{"compound": "substrate-free HfO₂ film with a thickness of 4 cation layers, cut parallel to the (011) plane of the polar Pca21 crystal", "system": "bulk P ∥ c, clean slab", "method": "r2SCAN+rVV10", "remark": "not checked against measurements; includes the effect of the field from its faces' net charge; it may have no barrier to the lower form; only metastable", "surface excess energy per unit area relative to the parent crystal, averaged over both sides [J/m^2]": 2.125, "total energy relative to the bulk m-phase (P21/c) [meV per cation]": 1276.4, "excess energy over the most stable geometry identified for the same slab [meV per cation]": 310}
{"compound": "substrate-free ZrO₂ film with a thickness of 8 cation layers, cut parallel to the (001) plane of the polar Pca21 crystal", "system": "polar axis [001], 2 H₂O added to each side of the 27 Å² surface cell, positive and negative refer to the as-cut polarization", "method": "one-shot HSE06 on r2SCAN+rVV10 orbitals and geometries", "remark": "not checked against measurements; the film left that phase as it relaxed, and what it became depends on the search", "slab energy in excess of the bulk crystal and free H₂O at 0 K, divided by the total area of both surfaces [J/m^2]": -0.177, "E_form from bulk monoclinic P21/c and free molecular H₂O at 0 K [meV per cation]": 25.4}
{"compound": "T-phase (P42/nmc) Hf₀.₅Zr₀.₅O₂ (001) film with 8 layers of metal ions and vacuum on both sides", "system": "indexed on a 3.6 × 3.6 × 5.2 Å cell, Hf and Zr in alternate planes, in-plane lattice relaxed, with areas as cut, bare", "method": "one-shot HSE06 on r2SCAN+rVV10 orbitals and geometries", "remark": "not checked against measurements; the film left that phase as it relaxed, and what it became depends on the search", "surface excess energy per unit area relative to the parent crystal, averaged over both sides [J/m^2]": 0.804, "total energy relative to the bulk m-phase (P21/c) [meV per cation]": 286.4}